{"compound": "SnGeSTe (11-20)", "space_group": "R3m", "system": "film thickness 8.2 Å", "method": "HSE06", "CBM depth below vacuum [eV]": 3.79}